First-principles data

Task: estimate the MACE-MPA-0 (machine-learned potential) result for Mn$_3$FeCoPd$_2$Ni (C2/m) (remark: doubtful: the cell and its end members may not have kept one structure).
Answer: energy of mixing from Fe4CoPd2Ni and Mn4CoPd2Ni in the I4/mmm structure 30.62 meV/atom

Q: What does MACE-MPA-0 (machine-learned potential) give for MnFe3CoPd2Ni (C2/m) (remark: doubtful: the cell and its end members may not have kept one structure)?
A: The energy of mixing from Fe4CoPd2Ni and Mn4CoPd2Ni in the I4/mmm structure is 16.90 meV/atom.